DFT results

GGA-PBE predicts that Ge4S7Se in R3m (on the lattice of Sn4S7Se) has a ⟨dNN⟩ of 2.514 Å and an average nearest-neighbor distance at the 6-coordinate Ge site of 2.550 Å. LDA gives a 2D form of Bi2Se2Te (-2% biaxial strain in its plane) a calculated lowest direct band-gap energy E_dir of 1.272 eV. GGA-PBE predicts that Zn3MgSb2S in P4/mmm (remark: without LO-TO splitting) has a highest optical phonon frequency at Γ of 272 cm⁻¹. SevenNet-0 (machine-learned potential) gives Al2In2P3As in R3m (-2.4% biaxial strain in the (0001) plane) a V/N of 23.5 Å3/atom. PBEsol+D3(BJ) predicts that ordered HgSe0.8Te0.2 in Imm2 (remark: doubtful: it includes the strain energy of another functional's geometry) has a formation energy per atom of -0.14 eV atom⁻¹. GGA-PBEsol predicts that Co8Mo3Ti in P-4m2 (+1% biaxial strain in the (001) plane) has a unit cell dimension a of 4.670 Å, a cell length c of 6.470 Å, a D_calc of 9.500 g/cm3, a ⟨dNN⟩ of 2.423 Å, a minimum distance from Co to its nearest neighbors of 2.303 Å and a longest Co–neighbour distance in the first coordination sphere of 2.340 Å. GGA-PBEsol predicts that RbZn2Al2 in I4/mmm has a DOS within ~0.2 eV of EF of 0.528 states/eV per atom. rev-vdW-DF2 predicts that ZnPbSSe in P-6m2 has a V/N of 29.4 Å3/atom. GGA-PBE predicts that Zn2NBr in Pnma (+2.4% biaxial strain in the (100) plane) (remark: doubtful) has a hole conductivity effective mass (directional harmonic mean) of 0.799 m0. PBE+D3(BJ) gives Sb2S3 (antimony(III) sulfide) in R-3m (+0.75% biaxial strain in the (0001) plane) a strain energy of 0.878 meV atom⁻¹ and a direction-averaged in-plane stress σip (positive for tension) of 0.799 GPa. GGA-PBEsol predicts that MoGeSi in I4mm has a formation energy per atom of -0.40 eV atom⁻¹. GGA-PBE gives Pb2ScTaO6 in Amm2 a calculated band gap of 2.87 eV. r²SCAN gives arsenopyrite (iron arsenide sulfide) (-1.5% biaxial strain in the (001) plane) a calculated band gap of 0.80 eV. In experiments on unstrained FeAsS (P21/c), the band gap is 0.78 eV. GGA-PBEsol gives GaInSc2O6 in R3 (+4.5% shear strain between [0001] and [11-20]) (remark: doubtful) a hole conductivity effective mass (directional harmonic mean) of 1.907 m0. LDA gives chalcopyrite cadmium tin diarsenide in I-42d a polycrystalline shear modulus in the Voigt-Reuss-Hill approximation of 27.06 GPa, an E_VRH of 70.40 GPa, an elastic stiffness constant C11 of 82.93 GPa, an elastic stiffness constant C12 of 47.43 GPa, an elastic stiffness constant C13 of 47.07 GPa and an elastic stiffness constant C33 of 80.62 GPa. In the lab, it shows a Young's modulus of 75 GPa. r²SCANh predicts that MgGeSb2 in Pna21 (-0.5% biaxial strain in the (001) plane) has a calculated band gap of 1.03 eV.